Within DFT (r2SCAN), the Cu<sub>2</sub>Sb/SiGe(110) interface is found to have an interface energy of 0.72 J/m².
Rh2Si on N-terminated diamond(001) was studied in DFT (r2SCAN), where its interface energy equals 3.59 J/m².
Ti2Ga3 on AlGaSb2(110) was studied in DFT (r2SCAN), where its interface energy equals 1.02 J/m².
Within DFT (r2SCAN), the Ru<sub>2</sub>P/GaSb(110) interface is found to have an interface energy of 0.78 J/m².
RhPb2 on AlGaN2(000-1) was studied in DFT (r2SCAN), where its interface energy equals 1.18 J/m².
the MoNi<sub>4</sub>/CdS(10-10) interface was studied in DFT (r2SCAN), where its interface energy equals 0.89 J/m².
Within DFT (r2SCAN), PdPb2 on Si(110) is found to have an interface energy of 0.56 J/m².
Ta5Si3 on 3C-SiC(110) was studied in DFT (r2SCAN), where its interface energy equals 2.55 J/m².
the Pd<sub>2</sub>B/β-Ga<sub>2</sub>O<sub>3</sub>(001) interface was studied in DFT (r2SCAN), where its interface energy equals 1.04 J/m².
the Y/AlSb(001) interface was studied in DFT (r2SCAN), where its interface energy equals -1.85 J/m².
the NbB/H-terminated diamond(111) interface was studied in DFT (r2SCAN), where its interface energy equals 2.18 J/m².
Within DFT (r2SCAN), the VSi<sub>2</sub>/diamond(001) interface is found to have an interface energy of 4.47 J/m².
Within DFT (r2SCAN), ScCu on ZnO(000-1) is found to have an interface energy of -6.06 J/m².
Within DFT (r2SCAN), the PtSi/Si(111) interface, with Li segregated at the interface is found to have an interface energy of 0.48 J/m².
Within DFT (r2SCAN), Ti3Cu4 on Ge(110) is found to have an interface energy of -0.10 J/m².
the WN/GaAs(001) interface was studied in DFT (r2SCAN), where its interface energy equals -0.92 J/m².
Within DFT (r2SCAN), V2C on InAlAs2(001) is found to have an interface energy of 1.28 J/m².
the LaIr<sub>2</sub>/AlGaN<sub>2</sub>(000-1) interface was studied in DFT (r2SCAN), where its interface energy equals 1.33 J/m².
Within DFT (r2SCAN), the NbAu<sub>2</sub>/AlN(0001) interface is found to have an interface energy of 1.94 J/m².
Within DFT (r2SCAN), the Re/Ga<sub>2</sub>AsP(001) interface is found to have an interface energy of 1.47 J/m².
Within DFT (r2SCAN), the Al/CdSe(0001) interface is found to have an interface energy of 0.31 J/m².
Within DFT (r2SCAN), the NiSb<sub>2</sub>/SiGe(110) interface is found to have an interface energy of 0.41 J/m².
Within DFT (r2SCAN), the Zr/InGaAs<sub>2</sub>(110) interface is found to have an interface energy of -1.86 J/m².
Within DFT (r2SCAN), the PdCoO<sub>2</sub>/GaAs(110) interface is found to have an interface energy of -1.36 J/m².